formula; system; theory; remark; result
methylated amorphous SiO2 (a model of SiOCH), with 2.8 Si-CH3 and 1.4 OH per nm²; reaction GeH4 → GeH3* + H* (with the H going to the surface's O, opening one of the surface's Si-O bonds), 1.45 nm² cell; HSE06-D3(BJ)//r²SCAN+rVV10; "r2SCAN+rVV10 missed its lab check on barriers; a lower path may exist; one patch of a glass that a learned potential made; the slab may have a lower form"; "energy barrier with respect to the adsorbed state 2.82 eV; TS energy relative to separated reactants 2.42 eV"
Si(100)-(2×1), with one NH2 and one H on each dimer, and every NH2 on the same side of the row; reaction N-H* + AlMe2(OiPr) → N-AlMe(OiPr)* + CH4 (first ligand exchange), 1.18 nm² cell; r²SCAN+rVV10; this method missed its lab check on barriers; "ΔE‡ relative to the adsorbed reactants 1.11 eV; ETS relative to the separated reactants -0.50 eV; reverse energy barrier from the product state before desorption 1.12 eV"